First-principles data

When the reaction [C2H2N3]* + HfCp(NMe2)3 → NMe2* + [C2H2N3]Hf(C5H5)(NMe2)2 (HfCp(NMe2)3 = (cyclopentadienyl)tris(dimethylamido)hafnium) at a full inhibitor layer of 1,2,4-triazole (bound by triazole + OH* → C2H2N3* + H2O; 3.4 per nm²) on amorphous SiO2 with 4.1 OH per nm² (1.45 nm² cell, gas at 10 Pa) is calculated with transition-state theory on HSE06-D3(BJ)//r2SCAN+rVV10 (remark: not checked against measurements; a higher saddle may lie on the way; an unconfirmed saddle; one patch of a glass that a learned potential made; the slab has a lower form; with estimated vibrations), the Arrhenius activation energy of the reaction from the adsorbed state (250 °C) is 0.44 eV, the log10 of the rate constant of the reaction from the adsorbed state in s⁻¹ (250 °C) is 6.9 and the log10 of the reaction probability per collision (250 °C) is -4.7.
When the N_O defect in melt-quenched amorphous InGaZnO4 (quench rate: 270 K/ps) (relative to half a molecule each of N2 and O2, electron chemical potential at the CBM, O site with original nearest neighbours Zn at 1.87, 1.98 Å and In at 2.08, 2.22 Å) is calculated with DD-PBE0 (remark: a learned potential made the glass; not checked against measurements, and a related check on crystals missed; one site in one model), the formation energy (charge -1) is 3.57 eV.
We ran B2GP-PLYP-D3(BJ)//ωB97X-D3(BJ) on the gas-phase dissociative ionization e⁻ + PHMe → PMe + H⁺ + 2 e⁻ (remark: not checked against measurements) and found that its thermochemical threshold energy at 0 K is 16.69 eV.
When a surface Ru atom (bonded to H and 9 Ru, and to Si of the adsorbate; 1.1 Å below the adsorbate-free surface's top heavy atom) beside reacted SiH2(NMe2)2 (split into C4H12N2Si (on O and Ru) and 2 × H (on Ru)) on O-precovered Ru(0001) (0.25 ML, hcp sites, 2×2) (areal coverage of 0.99 per square nanometer) is calculated with r2SCAN+rVV10 (remark: other products may be lower), the bond length Ru-H is 1.63 Å, the shortest bond length Ru-Ru is 2.61 Å, the longest bond length Ru-Ru is 2.75 Å and the bond length Ru-Si (to the adsorbate) is 2.45 Å.
When the etch step Cl2(g) → Cl (on the site's neighbour Si) + Cl (on the site's own Si), with the surface's Si-Si (the named bond) parted (the first reaction of Cl2 near the Si-Si dimer bond of (*O)(*Si)(*SiCl)SiCl; O inserted in one of its back bonds) on (2×1)-reconstructed Si(100) surface with each dimer atom capped by a single Cl (cell area 1.18 nm²) is calculated with HSE06-D3(BJ)//r2SCAN+rVV10 with a ωB97M-V cluster correction (remark: r2SCAN+rVV10 missed its lab check on barriers; another bond may react more easily), the activation barrier (from the adsorbed state) is 1.02 eV, the transition-state energy (relative to the separated reactants) is 0.83 eV, the reverse barrier is 3.30 eV and the overall barrier (largest rise from any state to a later one) is 1.02 eV.
When the reaction O-H* + HfCp(OMe)3 → O-Hf(C5H5)(OMe)2* + MeOH (HfCp(OMe)3 = (cyclopentadienyl)trimethoxohafnium) at a full inhibitor layer of bis(dimethylamino)dimethylsilane (bound by SiMe2(NMe2)2 + H* → SiC4H12N* + C2H7N; 1.7 per nm²) on amorphous HfO2 with 6.7 OH per nm² (1.19 nm² cell) is calculated with HSE06-D3(BJ)//r2SCAN+rVV10 (remark: not checked against measurements; includes a rearrangement of the surface; one patch of a glass that a learned potential made; the top may be a constrained point on the way into the layer), the transition-state energy (relative to the separated reactants) is -0.14 eV and the shift of the transition-state energy by the inhibitor (inhibited less uninhibited surface, each at its best site) is 1.80 eV.
When Nb at the [1-10] Σ11 (332) symmetric tilt grain boundary in bcc Mo (solute swapped for a Mo atom 2.5 Å from the plane of the boundary, one per 0.93 nm² of boundary area) is calculated with r2SCAN (remark: this method missed its lab check), the segregation energy from a substitutional site in bulk Mo (negative if bound) is 0.12 eV.
We ran PBEsol on a superlattice of alternating rutile TiO2 and HfO2 layers in the (100) orientation (1 and 1 cation planes in turn, stress-free, space group Cmm2) (remark: not checked against measurements; its symmetry isn't settled; a negative frequency is imaginary) and found that its lowest zone-center optical phonon (24-atom cell, no LO-TO splitting) is -11 cm-1 and its highest zone-center optical phonon (24-atom cell, no LO-TO splitting) is 812 cm-1.